First-principles data

crystal  system  method  remark  adsorption energy (negative if bound) [eV]
SiMe3Cl adsorbed on amorphous SiO2 with 4.1 OH per nm²  non-dissociative adsorption, θ = 0.69 nm⁻²  RPA+rSE@PBEsol//r2SCAN+rVV10  not checked against measurements; one small patch, and a learned potential made the glass; the surface is metastable, as it has a lower form  -0.78